Calculated properties

TiSi3C4 (Amm2), +2% biaxial strain in the (001) plane, other dimensions held by M08-SO -> calculated smallest valence-to-conduction band gap at the same k-point 5.077 eV
YCrF6 (R-3), -4.5% biaxial strain in the (0001) plane by HSE06 -> minimum optical phonon frequency ω_min at the Γ point (imaginary modes negative) 76.97 cm-1
CsBrF₂ (P6₃/mmc, #194) by PBEsol -> ⟨ε_∞⟩ 2.204, directionally averaged long-wavelength refractive index 1.485, signed birefringence (n_ε − n_ω) 0.181
InGa4P5 (I-4) by r2SCAN (remark: without LO-TO splitting) -> highest Γ-point phonon frequency 381 cm-1
AgCuF₆ (R3̄, #148), +2.4% biaxial strain in the (11-20) plane, other dimensions held by HISS -> maximum site-projected spin moment 1.323 Bohr magnetons, E_strained − E_unstrained 4.928 meV atom⁻¹, average in-plane normal stress (+ tensile, − compressive) 2.535 GPa
MgHfNi2 (Cmmm) by r2SCAN -> a 4.421 Å, lattice parameter b 4.425 Å, c 6.218 Å, theoretical density 8.740 g cm⁻³, avg. NN distance r_NN 2.675 Å, average distance from Ni to its 14 nearest neighbors 2.883 Å
BaSrIn4O8 (Pm) by r2SCAN -> ε(0) 12.5
ZrNb₂C₂ (Immm, #71) by HISS+SOC -> average volume per atom 13.8 Å³ per atom
SrGeN₂ (I4̄2d, #122) by PBEsol -> average volume per atom 14.2 Å³ per atom
Ba₄Au₂AsP (P2/m, #10) by PBEsol -> minimum optical phonon frequency ω_min at the Γ point (imaginary modes negative) 22.83 cm-1
L12 Fe₃Ge, +1.6% biaxial strain in the (001) plane by HSE06 -> minimum optical phonon frequency ω_min at the Γ point (imaginary modes negative) 181.5 cm-1
YScIn₂N₄ (P2/m, #10), +2.4% biaxial strain in the (001) plane by WC -> calculated smallest valence-to-conduction band gap at the same k-point 1.630 eV
ordered Sn₀.₈Ge₀.₂Se (I4, #79) by HSE06 -> average volume per atom 26.7 Å³ per atom
Mg₂Rh₂Ge (C2/m, #12) by N12 -> calculated VBM–CBM gap 0.00 eV
Cs₂TaOCl₅ (I4mm, #107) by TM -> hole effective mass (harmonic mean over directions) 1.696 m0
VTa₂B₂ (P4/mbm, #127), on the lattice of VMo2B2 by HISS+SOC -> density of states N(E) averaged over approximately E_F ± 0.2 eV 0.226 states/eV per atom